* regular Ga–O bond near the interface between amorphous InGa3Zn2O8 and amorphous HfO2 on top of it, 1.6 Å into the amorphous InGa3Zn2O8 from interface 2, total charge 0, reaction: among the atoms of Ga-O + H2, a step that breaks Ga-O, In-O, In-O, Hf-O, Hf-H and H-H and forms In-H, O-Hf and O-H: RPBE (remark: one path at one site in one model; the reactants have a lower arrangement; not checked against measurements) initial-state energy on the reaction path, measured from the bare neutral site and isolated H2 1.38 eV
* O vacancy near the amorphous HfO2/amorphous InGaZnO4 interface, 0.5 Å into the amorphous InGaZnO4 from interface 2, total charge 0, reaction: the O vacancy + H2 → 2 H on its cations: hybrid DFT (HSE06) (remark: one path at one site in one model; the H2 is bound to the site; the reactants have a lower arrangement; not checked against measurements) initial-state energy on the reaction path, measured from the bare neutral site and isolated H2 1.29 eV
* an O vacancy near the interface of nitrided SiO2 on Si(001), 5.0 Å into the amorphous SiO2 from interface 1, total charge 0, reaction: Si-Si + H2 → Si-H + H-Si: DFT (r2SCAN) (remark: one path at one site in one model; not checked against measurements) initial-state energy on the reaction path, measured from the bare neutral site and isolated H2 -0.04 eV, E_TS − E(site⁰) − E(H2, gas) 2.32 eV, E_FS − E(site⁰) − E(H2, gas) 0.12 eV
* O vacancy near the HfO2/SiO2/Si0.75Ge0.25(001) interface (Si0.75Ge0.25 strained to Si), 0.7 Å into the amorphous SiO2 from interface 1, the upper (001) face of Si0.75Ge0.25 against SiO2, total charge 0, reaction: Si-Si + H2 → Si-H + H-Si: r2SCAN+rVV10 (remark: one path at one site in one model; the reactants have a lower arrangement; not checked against measurements) initial-state energy on the reaction path, measured from the bare neutral site and isolated H2 0.38 eV